Calculated properties

crystal	system	theory	remark	result
clean Mo(110) surface	diethylzinc adsorbed on a full inhibitor layer of butanethiol (bound by BuSH → C4H9S* + ½ H2; 5.9 per nm²), less one molecule per cell,, in-plane cell area 1.54 nm², pressure of the gas 10 Pa	transition-state theory on rev-vdW-DF2//r2SCAN+rVV10	not checked against measurements; with estimated vibrations	log10 of the equilibrium fractional coverage by the intact molecule, ignoring reactions (250 °C) -10.4
clean W(110) surface	(cyclopentadienyl)tris(dimethylamido)zirconium adsorbed on a full inhibitor layer of (dimethylamino)trimethylsilane (bound by SiMe3(NMe2) → SiC5H14N* + ½ H2; 2.0 per nm²), simulation cell cross-section 1.48 nm²	transition-state theory on rev-vdW-DF2//r2SCAN+rVV10	not checked against measurements; with estimated vibrations	log10 of the rate constant of molecular desorption in s⁻¹ (150 °C) 12.3
clean Ru(10-10) surface	full inhibitor layer of aniline (bound by aniline → C6H6N* + ½ H2), 0.92 nm² supercell, coverage of 3.3 molecules/nm²	RPBE//r2SCAN+rVV10	r2SCAN+rVV10 missed its lab check on layers' densities and losses; its electronic state is in doubt; this form may be reached only by further steps	mean reaction energy per molecule 0.01 eV
clean Cu(100) surface	bis(ethylcyclopentadienyl)ruthenium adsorbed on a full inhibitor layer of (dimethylamino)trimethylsilane (bound by SiMe3(NMe2) → SiC5H14N* + ½ H2; 2.0 per nm²), less one molecule per cell,, simulation cell cross-section 1.01 nm²	transition-state theory on rev-vdW-DF2//r2SCAN+rVV10	not checked against measurements; crowded by its periodic images; with estimated vibrations	Arrhenius activation energy of molecular desorption (250 °C) 0.76 eV; log10 of the rate constant of molecular desorption in s⁻¹ (150 °C) 9.1; log10 of the rate constant of molecular desorption in s⁻¹ (250 °C) 10.9; log10 of the rate constant of molecular desorption in s⁻¹ (350 °C) 12.1
(101)-oriented α-cristobalite SiO2 capped with 4.9 OCH3 per nm² of surface	reaction Mo(CO)6 → Mo(CO)5* + CO, in-plane cell area 1.63 nm², pressure of the gas 10 Pa	transition-state theory on ωB97M-V//r2SCAN+rVV10	r2SCAN+rVV10 missed its lab check on sticking probabilities; a lower, reacted state exists	log10 of the net rate per site in s⁻¹, ignoring competing reactions (150 °C) -9.7; log10 of the net rate per site in s⁻¹, ignoring competing reactions (250 °C) -7.9; log10 of the net rate per site in s⁻¹, ignoring competing reactions (350 °C) -6.7; log10 of the net rate per site in s⁻¹, ignoring competing reactions (450 °C) -5.7
clean TiN (100) facet	reaction Mo(CO)6 → Mo(CO)5* + CO* at a full inhibitor layer of aniline (bound by aniline → C6H6N* + ½ H2; 4.5 per nm²), less one molecule per cell,, in-plane cell area 1.78 nm², pressure of the gas 10 Pa	transition-state theory on r2SCAN+rVV10	not checked against measurements; its electronic state is in doubt; the product can fall back, so it assumes a further step that takes 1 s; with estimated vibrations	log10 of the net rate per site in s⁻¹, ignoring competing reactions (150 °C) -19.1; log10 of the net rate per site in s⁻¹, ignoring competing reactions (250 °C) -18.5; log10 of the net rate per site in s⁻¹, ignoring competing reactions (350 °C) -18.0
amorphous HfO2 surface bearing 6.7 OH groups per nm²	tetrakis(dimethylamido)hafnium adsorbed on a full inhibitor layer of octylphosphonic acid (bound by OctPO3H2 + OH* → PC8H17O3* + H* + H2O; 5.0 per nm²), simulation cell cross-section 1.19 nm²	rev-vdW-DF2//r2SCAN+rVV10	not checked against measurements; one patch of a glass that a learned potential made; the reference layer relaxed to a lower form	molecular adsorption energy (negative if bound) -0.53 eV
bare c-TaN(100) (distorted)	MoCl5 adsorbed on a full inhibitor layer of (dimethylamino)trimethylsilane (bound by SiMe3(NMe2) → SiC5H14N* + ½ H2; 1.9 per nm²), less one molecule per cell,, simulation cell cross-section 1.54 nm²	optB88-vdW//r2SCAN+rVV10	not checked against measurements; its electronic state is in doubt; the ideal slab's distortion is peculiar to this cell	molecular adsorption energy (negative if bound) -7.11 eV